First-principles data

According to r²SCAN with semicore states, an O atom (bonded to 1 Ga and 2 Zn at 1.81 to 1.99 Å) in low-density amorphous InGaZnO4 (4.75 g/cm³) (defect-free, quenched sample 3) (remark: such values missed their lab check; a learned potential made the glass) has a ¹⁷O quadrupole coupling constant (C_Q) of 5.64 MHz.
According to rev-vdW-DF2, Hf lattice-matched in-plane to an Ti(0001) substrate (remark: the same calculation in r2SCAN+rVV10 missed its lab check on wetting; the slab's magnetism may be an artefact) has a ΔEf (ML 1) per atom vs. unstrained bulk metal, negative for wetting of 0.15 eV, a formation energy per atom of monolayer 2 relative to the unstrained bulk metal of 0.26 eV, a formation energy per atom of monolayer 3 relative to the unstrained bulk metal of 0.20 eV, a difference in surface energy between the 1 ML-covered and clean substrate, film atoms referenced to the bulk metal of 0.32 J m-2, a binding energy per atom of the first monolayer relative to free atoms (positive = bound) of 6.33 eV and a ΔE_bury per atom (first ML beneath one substrate layer) of 0.16 eV.
At the ωB97M-V//ωB97X-D3(BJ) level, the gas-phase dissociative electron attachment e⁻ + Cr(acac)3 → Cr(acac)2⁻ + acac (acac: acetylacetonato) (remark: not checked against measurements; spin-contaminated) shows a reaction threshold energy from thermochemistry at 0 K of 3.16 eV.
According to rev-vdW-DF2, cobaltous oxide (CoO) [R3m] (remark: has imaginary modes; open d shells are described poorly without a U) has an ω_max (no LO–TO splitting) of 536 cm⁻¹, a zero-point energy of 0.053 eV atom⁻¹ and a molar vibrational entropy at 298 K (per mole of formula units) of 56.0 J/(mol K).
According to RPBE at r²SCAN's lattice, Si on Al's site in alpha-Al2O3 [R-3c] (charge -1, C3 symmetry) has a mean separation of the defect's silicon atom from 3 neighbouring oxygen atoms of 1.730 angstrom.
According to HSE06-D3(BJ)//r²SCAN+rVV10, the etch step (*O)SiF3 + HCl(g) → *OH + SiClF3(g) (HCl breaking the last Si-O back bond) on low-cristobalite SiO2(101) carrying 4.9 single silanol (≡Si–OH) sites per nm² (1.63 nm² cell) has a calculated E_gap (thin slab, incl. surface states, before reaction) of 7.75 eV, a HOMO level of the slab before the etch step (E_vac = 0) of -9.20 eV, an E_LUMO (slab, before reaction, vs. vacuum) of -1.45 eV, a calculated thin-slab band gap including surface states after the reaction step and removal of any gaseous product of 7.76 eV, a slab HOMO energy vs. vacuum after reaction, with any gas-phase product removed of -9.21 eV and a lowest unoccupied energy level of the slab relative to vacuum after the reaction step and removal of any gaseous product of -1.45 eV.
According to ωB97M-V//ωB97X-D3(BJ), gaseous Ir(CO)(N2)⁻ (anion of: carbonyl(dinitrogen)iridium) has a 2S+1 (ground state) of 1.
According to optB88-vdW//rev-vdW-DF2, CCHNCC* → CCHNC* + C* on Ni(111) (remark: the same calculation in rev-vdW-DF2 missed its lab check) has an ETS − EIS, with the adsorbed reactant as initial state of 1.37 eV.
At the r²SCAN (VASP) level, Mg_Ru at the ISF on the (111) plane in elemental ruthenium (Ru) [Fm-3m] (relative to its site in the bulk) (remark: not checked against measurements; the reference site may not be converged) shows a site energy ΔE in a hexagonal (ABA) stacking environment, 1.1 Å from the central plane of the planar defect of 0.405 eV, a site energy ΔE in a cubic (ABC) stacking environment, 3.2 Å from the central plane of the planar defect of 0.069 eV, a site energy ΔE in a cubic (ABC) stacking environment, 5.4 Å from the central plane of the planar defect of -0.113 eV and a site energy ΔE in a cubic (ABC) stacking environment, 9.8 Å from the central plane of the planar defect of -0.035 eV.
According to ωB97X-D3(BJ), gaseous c-C5HF7⁺ (doublet, cation of: 1,3,3,4,4,5,5-heptafluorocyclopentene) has a Hirshfeld partial charge on the CH unit of 0.30 e, a lowest partial atomic charge (Hirshfeld) of any carbon not bound to hydrogen of 0.15 e, a max q_Hirshfeld(C not bonded to H) of 0.26 e, a min. signed Hirshfeld charge on one F atom of -0.03 e, a most positive Hirshfeld charge on a single F atom of 0.11 e and a sum of Hirshfeld atomic spin populations over the CH group of 0.48.
According to DFT (LDA), P42/nmc-phase ZrO2 whose cation sites are 9.38% Ni and whose O sites are 4.69% vacant, the vacancies compensating the dopant (stress-free, one quasi-random Zr29Ni3O61 cell) (remark: the same calculation in r2SCAN+rVV10 missed its lab check; the gap is narrow, which makes responses unsure) has a mean strain-clamped static permittivity, electronic plus ionic of 32.0, a lowest principal static κ at fixed strain of 26.6, a median principal value of the static relative permittivity tensor, constant strain of 31.0 and a largest principal static εr at constant strain of 38.2.
According to RPBE//r²SCAN+rVV10, 1-octanethiol adsorbed on bare TiN(100) (1.78 nm² cell) (remark: not checked against measurements) has an adsorption energy for molecular (undissociated) adsorption, negative if favorable of 0.47 eV.
At the B2GP-PLYP-D3(BJ)//ωB97X-D3(BJ) level, gaseous GeMe(OH) (name: hydroxo(methyl)germanium) (remark: not checked against measurements) shows a vertical IP of 8.73 eV, an IE_ad of 8.40 eV, an EA_vert of 0.09 eV, an EA (adiabatic) of 0.25 eV and an anion vertical detachment energy of 0.33 eV.
At the r²SCAN + Boltzmann transport level, orthorhombic tricopper germanide (with the a axis shorter than b) (remark: this method missed its lab check) shows a ρph along the a axis at 373 K of 7.89 μΩ·cm, a ρb(373 K), phonon-limited of 9.59 μΩ·cm, a c-axis phonon-limited resistivity at 373 K of 11.8 μΩ·cm and an orientationally averaged phonon-limited resistivity at 373 K of 9.50 μΩ·cm.
According to DFT (LDA), zirconium-doped, cation-deficient GaN, hexagonal BN-like polymorph with planarity enforced, 6.25% dopant and 2.08% compensating vacancies on cation sites (stress-free, one quasi-random Ga44Zr3N48 cell) (remark: the same calculation in HSE06 missed its lab check) has a calculated band gap (counting any defect levels) of 1.59 eV.
At the optB88-vdW//r²SCAN+rVV10 level, the reaction RuO4 → RuO4* (between the inhibitors) at a full inhibitor layer of trichloro(propyl)silane (bound by Si(nPr)Cl3 → SiC3H7Cl2* + Cl*; 2.0 per nm²) on bare Cu(111) (1.48 nm² cell) (remark: not checked against measurements; the inhibitors move aside, over an unknown barrier; the top may be a constrained point on the way into the layer) shows a TS energy relative to separated reactants of -0.41 eV and a transition-state energy relative to the adsorbed state of 0.27 eV.
At the PBEsol on rescaled r²SCAN geometries (VASP) level, Al_In at the ISF on the (111) plane in indium monoantimonide (InSb) [F-43m] (charge 0, relative to its site in the bulk) (remark: not checked against measurements) shows a relative energy of the site with local hexagonal stacking 0.5 Å from the fault midplane on the cation-face side of 0.010 eV, a site energy at 3.3 Å from the fault center toward the anion face (hexagonal stacking) of 0.014 eV and a site energy ΔE in a cubic stacking environment, 4.3 Å from the centre of the planar defect towards the cation-terminated face of 0.001 eV.
According to DFT-r2SCAN, nickel monosilicide (NiSi) [Pnma] (MnP-type structure, axes b < a < c, in shear on (101) along [010], other stresses relaxed) has a modulus of rigidity at low strain of 130 GPa.
According to RPBE-D3//r²SCAN+rVV10, HfCp(NMe2)3 adsorbed on AlN(0001), with NH2 on three in four of the top Al atoms and NH3 on the rest (coverage 1.00 per nm², intact) (remark: not checked against measurements; the slab has an unscreened polarization field) has an E_slab+ads − E_slab − E_ads,free of -0.78 eV.
At the r²SCAN on r²SCAN+rVV10 geometries level, a Si atom (in C6H15NSi; bonded to H and N, and to N and 3 Ta of the surface) of reacted SiH3(NiPr2) (split into C6H16NSi (on N and Ta) and H (on Ta)) on bare cubic TaN(100), distorted (coverage 0.65 per nm²) (remark: the thin slab distorts; the surface is metastable, as it has a lower form; other products may be lower) shows an atoms-in-molecules (AIM) charge on Si in the ground state of 2.18 e, a Bader charge on core-ionised Si, counting the hole's positive charge of 1.52 e and an increase in the adsorbate's Bader electron population with the core hole (an overestimate of the charge transfer) of 1.21.
According to DFT-HSE06, a pair made of a calcium dopant on a gallium site and a nitrogen vacancy defect in gallium mononitride (GaN) (net spin 1 μB at charge +1 and 0 μB at charge 0) (remark: such values missed their lab check) has a relaxation energy in charge state +1, from the equilibrium geometry of charge state 0 of 0.85 eV, a Huang–Rhys factor S for relaxation in charge state +1 from the geometry of charge state 0 of 37, an effective phonon energy ħΩ in charge state +1, along the +1/0 configuration coordinate of 20 meV, a relaxation energy in charge state 0, from the equilibrium geometry of charge state +1 of 0.96 eV, a Huang–Rhys factor S for relaxation in charge state 0 from the geometry of charge state +1 of 38 and an effective phonon energy ħΩ in charge state 0, along the +1/0 configuration coordinate of 23 meV.
At the RPBE//rev-vdW-DF2 level, the elementary step ZnF2* + * → ZnF* + F* on W(110) (remark: no saddle, as the path falls straight to the products) shows a peak energy of the proposed reaction pathway with respect to the gaseous reactant of -1.71 eV.
According to RPBE, Ru lattice-matched in-plane to an Ta(110) substrate (remark: the same calculation in r2SCAN+rVV10 missed its lab check on wetting) has a ΔEf (ML 1) per atom vs. unstrained bulk metal, negative for wetting of -0.28 eV, a formation energy per atom of monolayer 2 relative to the unstrained bulk metal of 0.85 eV, a formation energy per atom of monolayer 3 relative to the unstrained bulk metal of 0.36 eV, a difference in surface energy between the 1 ML-covered and clean substrate, film atoms referenced to the bulk metal of -0.56 J m-2, a binding energy per atom of the first monolayer relative to free atoms (positive = bound) of 6.25 eV and a ΔE_bury per atom (first ML beneath one substrate layer) of 0.08 eV.
At the LC-ωPBE-D3(BJ)/SMD//B3LYP-D4 level, the reaction in which aqueous F⁻ cleaves the Si-Cl bond of SiCl3-Cl (3 further explicit waters, etchant at 1 mol/L, associative path) (remark: this method missed its lab check; in ωB97M-V/SMD it lies below a neighboring minimum, so is no barrier from that side) shows a ΔG_TS1 relative to the sum of the isolated reactants (Si–F bond making, T = 25 °C) of 45.2 kJ/mol.